Computed values

Q: What does r²SCAN+rVV10//rev-vdW-DF2 give for the bond-breaking step HCHO* → CH₂* + oxygen adatom on ruthenium (0001) with a preadsorbed CO density of 9.8 nm⁻² (periodic surface cell of 1.02 square nanometres) (remark: not checked against measurements)?
A: The energy of reaction with all species adsorbed separately is -0.83 eV.

Q: What does r²SCAN+rVV10//rev-vdW-DF2 give for the elementary step SiH₂Cl₂(ads) → SiH₂Cl(ads) + Cl(ads) on CO-precovered (5.7 nm⁻²) δ-Ni₂Si(100) with Ni termination, indexed in the b < a < c setting (periodic surface cell of 1.05 square nanometres) (remark: not checked against measurements; the layer rearranges into a higher form than its reference, and a lower one may exist; an adsorbed state may be short-lived)?
A: The energy of reaction with all species adsorbed separately is -0.08 eV.

Task: estimate the HSE06-D3(BJ)//r²SCAN+rVV10 result for the etch step (*Si)GeCl3 → *SiCl + GeCl2(g) (GeCl2 leaving; once the site has reacted with 2 Cl2) on Cl/Si₀.₅Ge₀.₅(100)-(2×1) at a coverage of one Cl on each dimer atom (at the Ge that starts bonded to Cl at 2.18, Cl at 2.18, Cl at 2.20, Cl at 2.77 and Si at 2.53 Å, whose 2.18 Å bond breaks, whose 2.53 Å bond breaks, 1.22 nm² cell) (remark: r2SCAN+rVV10 missed its lab check on desorption; includes the strain of a crowded layer; may include the relief of strain in an etched pit; one random arrangement of the alloy; other bonds change too).
Answer: energy change on reaction to the separated products -0.33 eV and desorption energy of the gas-phase product 0.23 eV

Q: What does r²SCAN+rVV10 give for the reaction Si-O + HBr → Si-Br + H-O of one molecule with one Si-O bond in amorphous SiOₓ with x = 1.75 (modelled as Si40O70) (at one 1.63 Å bond picked for a low transition state, with the attacked Si bonded to 3 O and 1 Si, and the leaving O to 2 Si at an angle of 129° to the bond) (remark: this method missed its lab check on reaction energies; the glass is a bond-switching model)?
A: The reaction energy relative to the gas-phase molecule and the pristine glass (negative = exothermic) is 0.09 eV.